Simulation summary

With RPBE ΔSCF on r2SCAN+rVV10 geometries, we obtain for a surface Ni atom (bonded to 4 Si, and to Cl of the adsorbate; 0.1 Å above the adsorbate-free surface's top heavy atom) beside reacted Si2Cl6 (split into Cl4Si2 (on Ni and Si) and 2 × Cl (on Si)) on bare (010) surface of NiSi (space group Pnma, b < a and b < c) (adsorption density 0.89 nm⁻²) (remark: its lab check passed, but had no case like this; the thin slab distorts; the surface is metastable, as it has a lower form; other products may be lower) a XPS chemical shift of Ni 2p3/2 from the substrate component of -0.88 eV.

With r2SCAN+rVV10, we obtain for monoclinic (P21/c) HfO2 with Sr on 3.12% of the cation sites and compensating vacancies on 1.56% of the O sites (clamped to the polar phase's (001) plane at +1% biaxial strain, in its own lowest orientation, one quasi-random Hf31SrO63 cell) (remark: not checked against measurements) a one third of the trace of the static dielectric tensor at fixed strain of 18.0, a static ε^S33 in the film frame, long axis along the normal and twofold axis in the plane of 15.2, a direction-averaged optical permittivity of 4.55, a minimum principal value of the static relative permittivity tensor at fixed strain of 14.9, an ε2^S (static, ε1^S ≤ ε2^S ≤ ε3^S, principal values) of 19.4 and a highest principal static relative permittivity at constant strain of 19.8.

With HSE06 on r2SCAN geometries, we obtain for a Zn atom (bonded to 5 O; to 4 O without the defect; 2.02 Å from the defect) at an O vacancy (charge +2; the missing O was bonded to 2 In and 1 Zn; nearest metals Zn at 2.0 Å, In at 2.4 Å, In at 2.6 Å, In at 3.1 Å and Zn at 3.1 Å) in a-In–Ga–Zn–O with cation ratio In:Ga:Zn = 4:2:3 (remark: such values missed their lab check; a learned potential made the glass) a C_Q (e²qQ/h) of ⁶⁷Zn of 23.7 MHz.

Calculations on interstitial B at the Σ5 (310)[001] symmetric tilt grain boundary in CsCl-type NiAl (3.86 solute atoms per nm²) with LAK + Landauer transport (remark: the same calculation in r2SCAN missed its lab check on pure metals' clean boundaries) yield an added area-specific resistance vs. the undoped boundary of 0.264 fΩ m², a RA of 0.858 fΩ m², an average electron reflection coefficient of 46.1 % and a specific Landauer conductance (per unit area) of 0.5376 ×10¹⁵ S/m².

Calculations on SiH adsorbed on Rh(111) precovered with 7.0 SiCl per nm² (1.01 nm² cell) with rev-vdW-DF2 yield a net Bader charge of the adsorbate of 0.92 e, a work-function difference between the surface with and without the adsorbate of -0.17 eV and a highest harmonic vibrational frequency of the adsorbate of 2118 cm⁻¹.

With transition-state theory on ωB97M-V//r2SCAN+rVV10, we obtain for the reaction Si-H* + HfI4 → Si-HfI3* + HI (ligand exchange on a hydrogen-ended surface) on Si(100)-(2×1)-H with singly H-terminated dimer atoms (cell cross-section 1.18 nm² parallel to the surface) (remark: not checked against measurements) a decadic logarithm of the rate per available site in 1/s, from the gas phase over the barrier, at 1 Torr and 100 °C of -14.6, a decadic logarithm of the rate per available site in 1/s, from the gas phase over the barrier, at 1 Torr and 200 °C of -11.4, a decadic logarithm of the rate per available site in 1/s, from the gas phase over the barrier, at 1 Torr and 300 °C of -9.2, a decadic logarithm of the rate per available site in 1/s, from the gas phase over the barrier, at 1 Torr and 400 °C of -7.7, a log10(k/s⁻¹) from the adsorbed state at 100 °C of -9.3 and a log10(k/s⁻¹) from the adsorbed state at 200 °C of -4.5.

Calculations on monoclinic P21/c Hf0.5Zr0.5O2 co-doped with Sc (3.12%) and Ta (3.12%) on the cation sublattice (stress-free, Hf15Zr15ScTaO64 SQS supercell, one configuration) with HSE06 (remark: not checked against measurements) yield a direction-averaged optical permittivity of 4.41.

Calculations on Co substituting for Si in Mo3Si (trimolybdenum silicide) (Pm-3n) with PBEsol (remark: not checked against measurements; it's magnetic in only some functionals) yield a formation energy relative to the most stable Co site in the extreme Mo-rich limit, where a native defect has zero formation energy of 0.00 eV, a formation energy relative to the most stable Co site in the extreme Si-rich limit, where a native defect has zero formation energy of 1.67 eV and a relative formation energy of Co (most stable site = 0) at chemical potentials midway between the two limits of 0.00 eV.

Calculations on a surface Mg atom (bonded to 5 O, and to O of the adsorbate; 0.1 Å above the adsorbate-free surface's top heavy atom; one of 2 alike) beside intact adsorbed CO2 on pristine MgO(100) (adsorption density 0.71 nm⁻²) with r2SCAN ΔSCF on r2SCAN+rVV10 geometries (remark: its calibration, in a metal, may not carry over) yield a Mg 2p3/2 binding energy (referenced to the vacuum level of the adsorbate-free surface, calibrated to one measured line) of 53.95 eV.

Calculations on the reaction Mo(CO)6 → Mo(CO)5* + CO at a full inhibitor layer of bis(dimethylamino)dimethylsilane (bound by SiMe2(NMe2)2 + H* → SiC4H12N* + C2H7N; 1.8 per nm²), less one molecule per cell, on amorphous Al2O3 with 7.2 OH/nm² (supercell area 1.11 nm², p_gas = 10 Pa) with transition-state theory on rev-vdW-DF2//r2SCAN+rVV10 (remark: not checked against measurements; an unconfirmed saddle; one patch of a glass that a learned potential made; the slab has a lower form; with estimated vibrations) yield a log₁₀ of the net reaction rate per surface site (s⁻¹) at 150 °C, side reactions ignored of -7.1, a log₁₀ of the net reaction rate per surface site (s⁻¹) at 250 °C, side reactions ignored of -5.9 and a log₁₀ of the net reaction rate per surface site (s⁻¹) at 350 °C, side reactions ignored of -5.0.

Calculations on layered hexagonal Al0.75Sc0.25N doped with 16.7 cat% Y, held flat (lattice-matched in plane to wurtzite (0001), biaxially strained by -2%, one SQS supercell (Al28Sc12Y8N48)) with r2SCAN+rVV10 (remark: not checked against measurements) yield a ΔE relative to the wurtzite film of 356.3 meV per formula unit.

With r2SCAN, we obtain for an oxygen–strontium divacancy in tetragonal strontium titanium oxide (charge 0, on the O site with 2 Ti at 1.96 Å and 4 Sr at 2.67 to 2.85 Å, atom: Sr with 11 O at 2.60 to 2.92 Å, 2.8 Å from the defect) a net Bader charge on Sr in the ground state of 1.62 e and a Bader charge difference Δq of Sr (defective minus pristine crystal) of -0.01 e.

With RPA+rSE@PBEsol//r2SCAN+rVV10, we obtain for the HF/anatase TiO2(101) adsorption system with a bare substrate (not dissociated, surface concentration 0.86E14 cm-2) (remark: not checked against measurements) an adsorption energy, negative when adsorption is favourable of -0.79 eV.

With harmonic transition-state theory on rev-vdW-DF2, we obtain for dissociation of adsorbed SiHF3 into SiHF2* and F* on Si-terminated t-MoSi2(112) (tetragonal) (remark: this method missed its lab check on barriers) a log10(kf/s⁻¹) at 200 °C of 3.3, a log10(kf/s⁻¹) at 300 °C of 4.7, a log10(kf/s⁻¹) at 400 °C of 5.7, a 300 °C reverse rate constant per site at unit coverages, log10(k/s⁻¹) of -1.7 and a reactive sticking coefficient at 300 °C (log10) of -8.6.

Calculations on gaseous TeMeBr with PBE0-D3(BJ) yield a d(Te-C), centre to ligand of 2.129 Å, a d(Te-Br), centre to ligand of 2.489 Å, a central Te atomic charge from intrinsic atomic orbitals of 0.38 e and a QTAIM charge on the central Te of 0.56 e.

With r2SCAN, we obtain for substitutional P on Co sites at the Σ11 (113)[1-10] symmetric tilt grain boundary of fluorite-type CoSi2 (area per solute atom of 0.94 nm²) (remark: not checked against measurements; the host has moments that may be an artifact; the fracture surfaces are metastable) a ΔW_sep per solute atom (Rice-Wang), as-cleaved solute site, negative for embrittlement of -0.65 eV, a ΔW_sep (solute at its as-cleaved surface site) of -0.11 J/m² and an E_seg^FS (substitutional in bulk CoSi2 → as-cleaved surface site, negative = bound) of -0.95 eV.

Calculations on a single gas-phase pair of neutral Si and Sc atoms (collision treated classically, repulsive wall only, lowest state found, as a function of relative translational energy) with scalar-relativistic CCSD(T) (remark: not checked against measurements) yield a diffusion cross section at 100 eV of 3.26 Å², a diffusion cross section at 300 eV of 1.85 Å², a diffusion cross section at 1000 eV of 0.800 Å² and a diffusion cross section at 3000 eV of 0.352 Å².

Calculations on the recoil ejection of Cl from the surface of (101)-oriented α-cristobalite SiO2 with surface chlorine at an areal density of 4.9 × 10¹⁴ cm⁻² (Cl knocked outward at 0° to the surface normal, no atom higher, 1 Cl-Si bond to the substrate, 1.63 nm² supercell at 0 K) with r2SCAN (remark: not checked against measurements) yield an energy to remove a neutral Cl atom to infinity without relaxation of 5.02 eV.

With LC-ωPBE-D3(BJ)/SMD//B3LYP-D4, we obtain for the aqueous cleavage of the Ti-N bond of Ti(NH2)3-NHTi(NH2)3 (a cluster model of a nitrogen-rich nitride of Ti) by HO2⁻ (keeping its O-O bond) (3 additional explicit water molecules, 1 M etchant, direct pathway without adduct formation) (remark: this method missed its lab check; the metal has fewer neighbors than in many solids, so may react far more easily than its film; the metal may hold too few waters; ωB97M-V's barriers on metals are below measured ones; forms with a further bridge, which can be much lower, were left out) an effective activation Gibbs energy at 25 °C (maximum rise above the lowest preceding minimum, reactants included) of 40.8 kJ mol⁻¹ and a log10 of the per-bond transition state theory rate in s⁻¹ at 25 °C in 1 M etchant of 5.6.

With r2SCAN+rVV10, we obtain for the reaction HI(g) → I(surface) + 1/2 H2(g) on initially bare Cu(111), after adsorbing 13.7 I per nm² (0.66 nm² cell) (remark: this method missed its lab check; a rebuilt layer, which a real surface needn't reach; r2SCAN+rVV10's magnetism here may be an artefact) an integral reaction energy at this coverage, averaged from zero coverage of -1.06 eV.

With HSE06, we obtain for Cu substituting for Ga in GaN (gallium mononitride) a r_min(Cu–N), charge state q = +1 of 1.96 Å, an off-center distance of the Cu dopant, charge state +1 of 0.01 Å, a r_min(Cu–N), charge state q = 0 of 1.96 Å, an off-center distance of the Cu dopant, charge state 0 of 0.06 Å, a r_min(Cu–N), charge state q = -1 of 1.96 Å and an off-center distance of the Cu dopant, charge state -1 of 0.02 Å.

Calculations on the reaction Ru(CH2CHCH2)2(cod)* + O* → Ru(CH2CHCH2)(CH2CHCH)(cod)* + OH* on Ru(0001) (cod: 1,5-cyclooctadiene) with optB88-vdW//rev-vdW-DF2 (remark: this method puts whole depositions too far uphill) yield a reaction energy at infinite separation of the adsorbed species of -1.50 eV.

With rev-vdW-DF2, we obtain for an ordered monolayer of the thiol C11H24S (R-SH → RS* + H*, R = undecyl, H* on a surface anion) on bare monoclinic HfO2(-111) (4.58 molecules per nm², 2 per cell) (remark: this kind of calculation missed its lab check; such tilts were far too large; protons moved, so the layer isn't quite the equation's product) a mean tilt angle θ of the tails relative to the surface normal of 41.5 degrees.

Calculations on SiCl4 adsorbed on Ge(100)-(2×1), with one OH and one H on each dimer, and every OH on the same side of the row (coverage 0.78 per nm², intact) with r2SCAN+rVV10 (remark: not checked against measurements; at best metastable, as a reacted form is lower in r2SCAN+rVV10) yield an adsorption energy, negative when adsorption is favourable of -0.51 eV.

With HSE06 on r2SCAN geometries, we obtain for a Ga atom (neighbours O at 1.85, 1.91 and 1.92 Å; nearest metal Zn at 2.86 Å; 1.73 Å from the defect) with the most spin in its sphere at an O vacancy holding two H (charge +1; as H2; the missing O was bonded to 3 Ga; nearest metals Ga at 1.7 Å, Ga at 2.6 Å, Ga at 2.8 Å, Ga at 2.9 Å and Ga at 3.4 Å) in amorphous gallium zinc oxide with an atomic Ga:Zn ratio of 5:1 (remark: not checked against measurements; a learned potential made the glass; this method's Ga and In couplings were 30 to 70% too small in two measured radicals; the isotropic part lacks core polarization; this form is never the stable one in HSE06) an isotropic average Tr(A)/3 of the ⁶⁹Ga hyperfine tensor of 4131 MHz, a ⁶⁹Ga principal HFCC (smallest in magnitude) of 4045 MHz, a ⁶⁹Ga HFC tensor principal value of intermediate magnitude of 4046 MHz and a gallium-69 principal hyperfine parameter A of largest magnitude of 4302 MHz.

With scalar-relativistic r2SCAN, we obtain for an isolated pair of neutral Fe and Nb atoms (lowest electronic state found, head-on collision, by centre-of-mass energy) (remark: not checked against measurements) a minimum internuclear distance at a collision energy of 1 eV of 1.531 Å, a minimum internuclear distance at a collision energy of 3 eV of 1.472 Å, a minimum internuclear distance at a collision energy of 10 eV of 1.355 Å, a minimum internuclear distance at a collision energy of 30 eV of 1.198 Å, a minimum internuclear distance at a collision energy of 100 eV of 0.988 Å and a minimum internuclear distance at a collision energy of 300 eV of 0.793 Å.

Calculations on an O atom (neighbours Zn at 1.96 Å (which has 4 O), Zn at 2.02 Å (4 O), In at 2.15 Å (5 O), In at 2.20 Å (5 O)) in a-In–Ga–Zn–O with cation ratio In:Ga:Zn = 2:3:1 (quenched structure 1, no defects) with HSE06 ΔSCF on r2SCAN geometries (remark: not checked against measurements; a learned potential made the glass) yield an O 1s core-level binding energy shift relative to the O average in the defect-free film of 0.09 eV.

Calculations on aqueous-phase Si–N bond cleavage by H2O in the silicon nitride model cluster Si(NH2)(OH)2-NH2 (in neat water with 3 additional explicit waters, associative route) with PBE0-D3(BJ)/SMD//B3LYP-D4 (remark: this method missed its lab check; the change with temperature is unreliable; ωB97M-V's Si-N barriers are far below those from measured etch rates) yield a log10 of the pseudo-first-order Eyring rate constant per bond in s⁻¹ at 80 °C in pure water of 3.8 and a log10 of the pseudo-first-order Eyring rate constant per bond in s⁻¹ at 160 °C in pure water of 3.8.

Calculations on Ti(NMe2)4 adsorbed on bare Co(0001) (not dissociated, surface concentration 0.68E14 cm-2) with vdW-DF2 (remark: the same calculation in r2SCAN+rVV10 missed its lab check) yield an adsorption energy, negative when adsorption is favourable of -0.71 eV.

With r2SCAN on HSE06 geometries, we obtain for H at an interstitial site complexed with the N self-interstitial in AlN (aluminium nitride) (charge +1, spin 1/2, about C1 symmetry, nucleus: N with 4 Al at 1.85 to 1.90 Å, 2.77 Å from the atom with the most spin) a ¹⁴N NQCC of -0.44 MHz and an atomic spin population (Voronoi partitioning) of 0.026 electrons.

With ωB97M-V/C-PCM//B3LYP-D4, we obtain for the reaction in which HO2⁻ in water oxidizes the silicon–silicon bond of the Si model cluster SiH2(OH)-SiH2SiH3 (3 extra explicit H2O, [etchant] = 1 M, multistep oxidation pathway) (remark: this method missed its lab check; the change with temperature is unreliable) a log10 of the per-bond transition state theory rate in s⁻¹ at 80 °C in 1 M etchant of 9.3.

With r2SCAN+rVV10, we obtain for the reaction Te (adatom) + P (top layer) → Te (top layer) + P (adatom) (an adatom's exchange into the top layer) on clean InP(110) surface (cell cross-section 1.47 nm² parallel to the surface) a ZPE correction to the barrier of -0.02 eV and a ZPE(final state) − ZPE(initial state) of -0.01 eV.